Calculated properties

r2SCAN run on ErPt3Al5 (Pnma, no. 62) finished: states at Fermi level with spin-orbit coupling = 0.30 per eV per atom
r2SCAN run on Nb3VIr4 (P2/m, no. 10) finished: states at Fermi level with spin-orbit coupling = 0.72 per eV per atom, cohesive energy with spin-orbit coupling = 6.71 eV/atom
r2SCAN run on V5FeIr4 (P4/mmm, no. 123) finished: states at Fermi level with spin-orbit coupling = 0.90 per eV per atom, cohesive energy with spin-orbit coupling = 5.76 eV/atom
r2SCAN run on CaAu2Ga2 (P4/nmm, no. 129) finished: states at Fermi level with spin-orbit coupling = 0.37 per eV per atom
r2SCAN run on SrIr2InSn (P4/nmm, no. 129) finished: states at Fermi level with spin-orbit coupling = 0.41 per eV per atom
r2SCAN run on Sc2RuPt (Fm-3m) finished: states at Fermi level with spin-orbit coupling = 0.22 per eV per atom, cohesive energy with spin-orbit coupling = 5.83 eV/atom
r2SCAN run on TaCrIr2 (P4/mmm, no. 123) finished: states at Fermi level with spin-orbit coupling = 0.35 per eV per atom, cohesive energy with spin-orbit coupling = 6.48 eV/atom
r2SCAN run on ThMgZn (P-62m) finished: states at Fermi level with spin-orbit coupling = 0.47 per eV per atom
r2SCAN run on W3Al (Cmcm, no. 63) finished: states at Fermi level with spin-orbit coupling = 0.24 per eV per atom, cohesive energy with spin-orbit coupling = 6.60 eV/atom
r2SCAN run on Sr2Ir3PdGa4 (P-4m2) finished: states at Fermi level with spin-orbit coupling = 0.41 per eV per atom
r2SCAN run on NiPt6Sb (Fmmm) finished: states at Fermi level with spin-orbit coupling = 0.88 per eV per atom
r2SCAN+rVV10 run on ZrInBi2 (P4/mmm, no. 123) finished: states at Fermi level with spin-orbit coupling = 0.43 per eV per atom
r2SCAN run on Ru2PtAl3 (Cmmm, no. 65) finished: states at Fermi level with spin-orbit coupling = 0.20 per eV per atom, cohesive energy with spin-orbit coupling = 5.62 eV/atom
r2SCAN run on NiPt5Zn2 (Pbam) finished: states at Fermi level with spin-orbit coupling = 0.73 per eV per atom, cohesive energy with spin-orbit coupling = 4.49 eV/atom
r2SCAN run on BaPtSnSi2 (I4mm, no. 107) finished: states at Fermi level with spin-orbit coupling = 0.35 per eV per atom
r2SCAN run on PtAgAu3 (C2/c, no. 15) finished: states at Fermi level with spin-orbit coupling = 0.32 per eV per atom
r2SCAN+rVV10 run on NaTi3Bi5 (P6/mmm) finished: states at Fermi level with spin-orbit coupling = 0.57 per eV per atom
r2SCAN run on HfRh2Zn (P4/mmm, no. 123) finished: states at Fermi level with spin-orbit coupling = 0.13 per eV per atom, cohesive energy with spin-orbit coupling = 5.38 eV/atom
r2SCAN run on MgPd4Au3 (I4/mmm, no. 139) finished: states at Fermi level with spin-orbit coupling = 0.36 per eV per atom
r2SCAN run on LaYAgSn (F-43m, no. 216) finished: states at Fermi level with spin-orbit coupling = 0.56 per eV per atom
r2SCAN run on Ti3Bi (P21/m, no. 11) finished: states at Fermi level with spin-orbit coupling = 1.02 per eV per atom
r2SCAN run on La2HfRh4As3 (P-4m2) finished: states at Fermi level with spin-orbit coupling = 0.56 per eV per atom
r2SCAN run on Hf3Ag2 (I4/mmm, no. 139) finished: states at Fermi level with spin-orbit coupling = 0.91 per eV per atom
r2SCAN run on Ca3AgSn12 (P4/mmm, no. 123) finished: states at Fermi level with spin-orbit coupling = 0.38 per eV per atom
r2SCAN+rVV10 run on La10Bi3Te3 (P-62m, no. 189) finished: states at Fermi level with spin-orbit coupling = 0.69 per eV per atom
r2SCAN run on CaPd4AuSn2 (R-3m, no. 166) finished: states at Fermi level with spin-orbit coupling = 0.36 per eV per atom
r2SCAN run on Ti5Nb5Sn6 (Amm2, no. 38) finished: states at Fermi level with spin-orbit coupling = 0.59 per eV per atom
r2SCAN run on Hf4NbIr3 (I4/mmm, no. 139) finished: states at Fermi level with spin-orbit coupling = 0.41 per eV per atom, cohesive energy with spin-orbit coupling = 7.01 eV/atom
r2SCAN run on RuIr3Si2 (Pmc21) finished: states at Fermi level with spin-orbit coupling = 0.40 per eV per atom, cohesive energy with spin-orbit coupling = 6.24 eV/atom
r2SCAN run on Sr2AmRuO6 (P21/c, no. 14) finished: states at Fermi level with spin-orbit coupling = 0.13 per eV per atom
r2SCAN run on PbCePuO2 (I4mm, no. 107) finished: states at Fermi level with spin-orbit coupling = 0.57 per eV per atom
r2SCAN run on TaVWRu (F-43m, no. 216) finished: states at Fermi level with spin-orbit coupling = 0.29 per eV per atom, cohesive energy with spin-orbit coupling = 6.69 eV/atom